Simulation summary

Ni5RuZn6 (Cmmm) by r²SCAN -> Re(ε) at 633 nm -5.4, optical dielectric constant (imaginary part, 633 nm) 19
InGa5 (Cmmm) by r²SCAN -> Re(ε) at 633 nm -56, optical dielectric constant (imaginary part, 633 nm) 22
Cu6ZnO8 (Fm-3m, No. 225) by r²SCAN -> Re(ε) at 633 nm 4.1, optical dielectric constant (imaginary part, 633 nm) 5.8
Ta2Ru3Pt2 (C2/m, No. 12) by r²SCAN -> Re(ε) at 633 nm 1.3, optical dielectric constant (imaginary part, 633 nm) 29
WIr2 (Pnma, No. 62) by r²SCAN -> Re(ε) at 633 nm 17, optical dielectric constant (imaginary part, 633 nm) 34
Sc2PdCuGa4 (Amm2) by r²SCAN -> Re(ε) at 633 nm 0.60, optical dielectric constant (imaginary part, 633 nm) 25
Pt7Ge (Fm-3m, No. 225) by r²SCAN -> Re(ε) at 633 nm -8.5, optical dielectric constant (imaginary part, 633 nm) 24
Ba2Mg3In (R-3m, No. 166) by r²SCAN -> Re(ε) at 633 nm -6.7, optical dielectric constant (imaginary part, 633 nm) 14